{"formula": "NiAs-type scandium monotelluride", "xc": "LDA", "remark": "without LO-TO splitting", "maximum zone-center phonon frequency (no LO-TO splitting) [1/cm]": 236}
{"formula": "Pd7Co", "sg": "Fm-3m", "xc": "MACE-MPA-0 (machine-learned potential)", "bulk modulus [GPa]": 152}